Crystal & Space group & System & Theory & Remark & Result \\
\hline
trigonal Te4As3PCl4 & P3m1 & - & HSE06+D3 & - & highest Γ-point phonon frequency of the simulation cell 306.3 cm⁻¹; formation energy referenced to the P3m1 phases of TeAsCl and TePCl -3.718 meV/atom \\
trigonal calcium zinc oxysulfide & P3m1 & - & PBEsol & - & highest Γ-point phonon frequency of the simulation cell 527.4 cm⁻¹ \\
cubic PdSn2 intermetallic & Fm-3m & - & r2SCAN & - & highest Γ-point phonon frequency of the simulation cell 161.8 cm⁻¹ \\
monoclinic LiAg3Ge2O6 & P21 & - & HSE06 & - & highest Γ-point phonon frequency of the simulation cell 832.9 cm⁻¹ \\
cubic ordered Sn0.125Si0.375Ge0.5 & P-43m & - & GFN1-xTB (tight binding) & - & highest Γ-point phonon frequency of the simulation cell 334.2 cm⁻¹; formation energy referenced to the F-43m phases of SiGe and SnGe -25.58 meV/atom \\
orthorhombic ZrPdLi intermetallic & Fmm2 & - & PET-OMat-S (machine-learned potential) & - & highest Γ-point phonon frequency of the simulation cell 447.6 cm⁻¹ \\
trigonal Ba2CaSrNb2O9 & P-3m1 & - & r2SCAN+D3(BJ) & - & highest Γ-point phonon frequency of the simulation cell 843.2 cm⁻¹ \\
triclinic CuHg2GaSeS3 & P1 & - & r2SCAN & - & highest Γ-point phonon frequency of the simulation cell 332.5 cm⁻¹; formation energy referenced to the I-4 phases of CuHg2GaSe4 and CuHg2GaS4 2.537 meV/atom \\
tetragonal iron dioxide & P42nm & uniaxially strained by +0.8% along [100] & MACE-MPA-0+D3(BJ) (machine-learned potential) & - & highest Γ-point phonon frequency of the simulation cell 476.1 cm⁻¹; elastic strain energy -0.012 meV/atom; axial stress under uniaxial loading (tensile positive) 0.001 GPa \\
orthorhombic WSbO4 & Pnc2 & - & PET-OMAD-S (machine-learned potential) & doubtful: it relaxed to a cell whose proportions differ from the given one's by over 8% & highest Γ-point phonon frequency of the simulation cell 745.9 cm⁻¹ \\
AgMnInS3 & P1 & +1% biaxial strain in the (001) plane & PBEsol & - & highest Γ-point phonon frequency of the simulation cell 329.1 cm⁻¹; largest on-site spin moment 3.978 μ_B; elastic strain energy 1.125 meV/atom; average in-plane normal stress (+ tensile, − compressive) 0.806 GPa \\
cubic K2AgRhF6 (potassium silver rhodium fluoride) & Fm-3m & - & r2SCAN & - & highest Γ-point phonon frequency of the simulation cell 523.8 cm⁻¹ \\
orthorhombic Ti2N2O & Fmmm & - & r2SCAN & - & highest Γ-point phonon frequency of the simulation cell 874.1 cm⁻¹ \\
CsRbLi2Br3Cl & Amm2 & - & HSE06 & - & highest Γ-point phonon frequency of the simulation cell 336.9 cm⁻¹; formation energy referenced to the Amm2 phases of CsRbLi2Br4 and CsRbLi2Cl4 8.849 meV/atom \\
monoclinic AsTeCl & C2/m & - & rVV10 & - & highest Γ-point phonon frequency of the simulation cell 222.0 cm⁻¹ \\
monoclinic SnSiGe5C & Pm & - & r2SCAN & - & highest Γ-point phonon frequency of the simulation cell 619.2 cm⁻¹; formation energy referenced to the Pm phases of SnSi6C and SnGe6C 9.436 meV/atom \\